DFT results

DD-PBE0 on HSE06 geometries run on GaN, In at the Ga position paired with a N monovacancy, q = 0, S = 1/2, approximate Cs symmetry finished: net spin on all the Ga atoms = 0.56 electrons, net spin on all the In atoms = 0.08 electrons, net spin on all the N atoms = 0.36 electrons
r2SCAN on HSE06 geometries run on GaP, Mg at the Ga position paired with a P monovacancy, charge state +1, total spin 1/2, approximate point group C3v (remark: this charge is never the stable one) finished: net spin on all the Ga atoms = 0.62 electrons, net spin on all the Mg atoms = 0.13 electrons, net spin on all the P atoms = 0.25 electrons